First-principles data

| Compound | System | Theory | Remark | Result |
|---|---|---|---|---|
| amorphous Ga-Zn-O with Ga:Zn = 1:5 | Zn atom (bonded to 4 O; 3.70 Å from the defect) at an O vacancy (charge 0; the missing O was bonded to 1 Ga and 2 Zn; nearest metals Ga at 1.5 Å, Zn at 1.5 Å, Zn at 1.8 Å, Ga at 3.1 Å and Zn at 3.2 Å) | HSE06 on r2SCAN geometries | such values missed their lab check; a learned potential made the glass | quadrupole coupling C_Q of ⁶⁷Zn 31.7 MHz |
| amorphous In-Zn-O with In:Zn = 1:5 | Zn atom (bonded to 5 O at 2.02 to 2.27 Å), defect-free, melt-quenched sample 5 | r2SCAN with semicore states | such values missed their lab check; a learned potential made the glass | quadrupole coupling C_Q of ⁶⁷Zn -14.9 MHz |
| amorphous In-Zn oxide (In:Zn = 1:2) | Zn atom (bonded to 4 O; 2.97 Å from the defect) at interstitial H (charge -1; as a hydroxyl; nearest metals Zn at 2.3 Å, Zn at 2.4 Å, In at 2.8 Å, Zn at 3.0 Å and In at 3.0 Å) | LAK on r2SCAN geometries | such values missed their lab check; a learned potential made the glass; it may ionize in a larger cell; metals trap two of the electrons, and in HSE06 such forms are almost never as stable as charge +1 | quadrupole coupling C_Q of ⁶⁷Zn 28.2 MHz |
| amorphous Ga-Zn-O with Ga:Zn = 1:2 | Zn atom (bonded to 3 O and 1 H; to 4 O without the defect; 1.67 Å from the defect) at an O vacancy holding two H (charge +2; as one H on metal and a hydroxyl; the missing O was bonded to 1 Ga and 3 Zn; nearest metals Zn at 1.7 Å, Zn at 2.0 Å, Zn at 2.9 Å, Ga at 3.0 Å and Zn at 3.1 Å) | LAK on r2SCAN geometries | such values missed their lab check; a learned potential made the glass; includes a lasting rearrangement of the glass | quadrupole coupling C_Q of ⁶⁷Zn 11.8 MHz |
| In-Ga-Zn oxide (amorphous, 1:3:6 metal atomic ratio) | Zn atom (bonded to 4 O; 3.66 Å from the defect) at an O vacancy (charge +2; the missing O was bonded to 1 Ga and 3 Zn; nearest metals Zn at 2.0 Å, Zn at 2.1 Å, Zn at 2.1 Å, Ga at 2.5 Å and Zn at 3.2 Å) | HSE06 on r2SCAN geometries | such values missed their lab check; a learned potential made the glass | quadrupole coupling C_Q of ⁶⁷Zn 23.6 MHz |
| amorphous Ga-Zn oxide (Ga:Zn = 1:1) | Zn atom (bonded to 4 O; 4.00 Å from the defect) at an O vacancy holding one H (charge +1; as H on metal; the missing O was bonded to 2 Ga and 2 Zn; nearest metals Ga at 1.8 Å, Ga at 2.1 Å, Zn at 2.4 Å, Zn at 2.4 Å and Zn at 3.5 Å) | r²SCAN | such values missed their lab check; a learned potential made the glass | quadrupole coupling C_Q of ⁶⁷Zn 20.5 MHz; field-gradient asymmetry η 0.12 |